First-principles data

According to PBEsol, Al3 As1 B3 N5 [Cm, #8] has a lattice constant a of 12.44 Å, a lattice constant b of 3.051 Å, a lattice constant c of 7.099 Å, a density of 3.413 g/cm³, a mean distance to the nearest neighbour of 1.642 Å and a β of the conventional cell of 111.1 °.